With r2SCAN+rVV10, we obtain for triclinic C7H5BrClNO2 (P1) an energy separation ΔE to the next valence band of 0.02 eV.
Calculations on AgZr2F11 (Ibam) with r²SCAN yield an energy separation ΔE to the next valence band of 0.00 eV.
Calculations on cubic RbSrCl3 (rubidium strontium chloride) (Pm-3m) with r2SCAN+rVV10 yield an energy separation ΔE to the next valence band of 0.00 eV.
With r²SCAN, we obtain for orthorhombic KVO2(IO3)2·H2O (P212121) an energy separation ΔE to the next valence band of 0.00 eV.
Calculations on trigonal Ra3Y2MoO9 (radium yttrium molybdenum oxide) (P-3m1) with r²SCAN yield an energy separation ΔE to the next valence band of 0.00 eV.
With r²SCAN, we obtain for NaGaO2 (Pna21) an energy separation ΔE to the next valence band of 0.00 eV.
Calculations on In4SnSe7 (Pc) with r2SCAN+rVV10 yield an energy separation ΔE to the next valence band of 0.00 eV.
With r2SCAN+rVV10, we obtain for C13H15N3O2S (P-1) an energy separation ΔE to the next valence band of 0.01 eV.